Calculations on the point defect C$_\text{i}$ in Si with DD-RSH-CAM (remark: a lower state may be missing; this method missed its lab check) yield a charge-state transition level (0/+) referenced to the VBM of 0.38 eV and a charge-state transition level (0/+) under the CBM of 0.71 eV. In the lab, Si (Fd-3m) shows a defect level above the valence band of 0.27 eV (for C, interstitial C, donor) and a defect level below the conduction band of 0.9 eV (for C, donor (+/0), interstitial).
With optB86b-vdW, we obtain for a stack of α-In2Se3-type Ga2Se3 (fourfold side down), α-In2Se3-type Ga2Se3 (fourfold side up) and α-In2Se3-type Ga2Se3 (fourfold side down) (bottom to top) in AbBcA BaCcB CaAbC stacking (stacking written from the bottom layer up, anion sites capitalized) (remark: not checked against measurements) a computed band gap E$_g$ of 0.65 eV.
Calculations on the gas-phase dissociation allyl⁺ → CH2=C=CH2⁺ + H (parent molecule: allyl radical) with ωB97M-V//ωB97X-D3(BJ) (remark: not checked against measurements) yield a fragmentation energy at 0 K of 3.81 eV.
With LAK on r2SCAN geometries, we obtain for a Zn atom (bonded to 4 O; 2.62 Å from the defect) at interstitial H (charge -1; as H on metal; nearest metals Zn at 1.7 Å, Zn at 1.8 Å, Zn at 2.4 Å, Zn at 2.6 Å and Zn at 2.6 Å) in amorphous phase of In-Ga-Zn-O with 1:1:4 cation stoichiometry (remark: such values missed their lab check; a learned potential made the glass; usually not the lowest form at this charge) a ⁶⁷Zn quadrupolar coupling constant C_Q of 13.6 MHz.
Calculations on Ir substituting for Ta at the (112) coherent twin boundary in Ta (space group Im$\bar{3}$m) (with an in-plane translation away from the ideal structure) with r2SCAN (remark: not checked against measurements) yield a segregation energy at the site closest to the fault plane (negative = bound) of 0.223 eV and a ΔE$_{seg}$ (most favorable site near the fault, negative = segregation favored) of 0.134 eV.
With transition-state theory on r2SCAN+rVV10, we obtain for HfCl4 adsorbed on a full inhibitor layer of bis(dimethylamino)dimethylsilane (bound by SiMe2(NMe2)2 + H* → SiC4H12N* + C2H7N; 2.0 per nm²) on β-Si3N4(0001) with 6.0 OH and 6.0 NH per nm² (1.50 nm² cell) (remark: not checked against measurements; the slab has a lower form; with estimated vibrations) an Arrhenius activation energy E$_a$,des for desorption of the intact molecule, T = 250 °C of 0.82 eV, a log10 of the desorption prefactor of the molecularly adsorbed species in s⁻¹ at 250 °C of 18.1, a log10 of the rate coefficient for molecular desorption in s⁻¹ at 150 °C of 8.3, a log10 of the rate coefficient for molecular desorption in s⁻¹ at 250 °C of 10.2 and a log10 of the rate coefficient for molecular desorption in s⁻¹ at 350 °C of 11.5.
With r2SCAN, we obtain for Ti on Hf's site in HfO2 (space group Pca21) (net spin 0 μB at charge 0 and 1 μB at charge -1) a configuration-coordinate difference ΔQ between the q = 0 and q = -1 equilibrium geometries of 1.71 amu^½ Å and a ΔR$_{max}$ between charge states 0 and -1 of 0.15 Å.
Calculations on 3-atom Ag cluster on clean Ge(100), p(2×2) asymmetric-dimer reconstruction (lowest-energy isomer identified, without surface reaction) with PBEsol (remark: the same calculation in r2SCAN+rVV10 missed its lab check; may include a change of the surface itself) yield an average adatom–adatom binding energy per atom of the cluster, isolated-adatom reference (positive = attractive) of 0.38 eV, a formation energy per atom with respect to bulk metal of 0.58 eV and a binding energy per atom relative to free atoms (positive = bound) of 2.51 eV.
With rev-vdW-DF2 with HSE06 band edges, we obtain for Hf on Al's site in YAl3N4 (space group Cm) (an ordered alloy, on the 2a site with 4 N neighbours at a mean 1.95 Å, with the pure elements as reservoirs) (remark: not checked against measurements) a midgap formation energy of -0.90 eV and a lowest-formation-energy charge state at midgap of 1 e.
With PBE0-D3(BJ)//ωB97X-D3(BJ), we obtain for the polar dissociation of an isolated AlHF$_2$ molecule to AlF$_2$⁺ and H⁻ by electron impact (remark: not checked against measurements) a thermodynamic threshold (T = 0 K) of 11.65 eV.
Calculations on tricarbonyl(trimethylenemethane)ruthenium adsorbed on a full inhibitor layer of N,N-dimethylaniline (bound by PhNMe2 → C8H10N* + ½ H2; 2.2 per nm²) on clean TiN(100) (in-plane cell area 1.78 nm²) with rev-vdW-DF2//r2SCAN+rVV10 (remark: not checked against measurements; its electronic state is in doubt) yield a non-dissociative adsorption energy (negative if bound) of -0.49 eV.
With harmonic transition-state theory on r2SCAN+rVV10//rev-vdW-DF2, we obtain for the dissociation of SiCl2CH3* into SiClCH3* and Cl* on the Si-terminated TiSi(210) surface (lattice parameters b < c < a) (remark: the same calculation in rev-vdW-DF2 missed its lab check on barriers) a log10 k$_f$(200 °C) in s⁻¹ of 11.4, a log10 k$_f$(300 °C) in s⁻¹ of 11.7, a log10 k$_f$(400 °C) in s⁻¹ of 11.9 and a log10 of the reverse rate constant in s⁻¹ at 300 °C, per site at unit coverages of 11.4.